Calculated properties

## diamond-cubic Ge (Fd-3m), vacancy of Ge next to interstitial F, at the measured lattice, charge 0, spin 1/2, about Cs symmetry, nucleus: Ge with 3 Ge at 2.46 to 2.57 Å and 1 F at 2.82 Å, 3.75 Å from the atom with the most spin, mean of 2 alike
PBEsol on HSE06 geometries results
remark: sensitive to the k-mesh; rough, as it's sensitive to the k-mesh; the isotropic part lacks core polarization
isotropic ⁷³Ge hyperfine coupling a: -19.6 MHz
axial ⁷³Ge hyperfine coupling b (A∥ = a + 2b): 0.31 MHz

## rutile GeO2 (P42/mnm), Cd on Ge's site, charge 0, spin 1, about D2h symmetry, nucleus: Ge with 6 O at 1.84 to 1.93 Å, 2.94 Å from the atom with the most spin, mean of 2 alike
DD-PBE0 on HSE06 geometries results
remark: the isotropic part lacks core polarization
isotropic ⁷³Ge hyperfine coupling a: 7.31 MHz
axial ⁷³Ge hyperfine coupling b (A∥ = a + 2b): -0.02 MHz